First-principles data

MoOCl3 adsorbed on Mo(110) precovered with 5.3 O per nm², 1.12 nm² cell
functional: rev-vdW-DF2
remark: this method missed its lab check on clean surfaces; it may split as it lands; an adsorbed state may be short-lived
ΔE_ads relative to the clean surface (positive = weaker adsorption): 1.03 eV

Rh(cyclo[C(CHCH3)CHCHCHCH]) adsorbed on Rh(111) precovered with 4.0 N per nm², cell cross-section 1.01 nm^2
functional: rev-vdW-DF2
remark: this method missed its lab check on clean surfaces; it binds differently on the clean surface
ΔE_ads relative to the clean surface (positive = weaker adsorption): 0.16 eV

N2H4 on Ru(0001) with preadsorbed ethylbenzene (1.3 molecules/nm²), 1.59 nm² cell, PhEt: ethylbenzene
functional: rev-vdW-DF2
remark: this method missed its lab check on clean surfaces; the clean surface's cell may differ in width
ΔE_ads relative to the clean surface (positive = weaker adsorption): 0.40 eV

NH2 adsorbed on a (111) iridium surface already carrying 1.2 ethylcyclopentadienyl ligands per square nanometer, cell cross-section 1.61 nm^2
functional: RPBE//rev-vdW-DF2
remark: the same calculation in rev-vdW-DF2 missed its lab check on clean surfaces; the clean surface's cell may differ in width
ΔE_ads relative to the clean surface (positive = weaker adsorption): 0.19 eV